DFT results

With HSEsol, we obtain for Sn substituting for Sc (site 2 of 2) in Sc2InAlO6 [R3] (1 in 8) a calculated largest Eg near the Fermi energy of 3.365 eV, a calculated E_LUMO − E_HOMO of 0.759 eV, a net spin magnetisation per cell of 1 μ_B and a maximum spin magnetic moment on a single atom of 0.158 μ_B.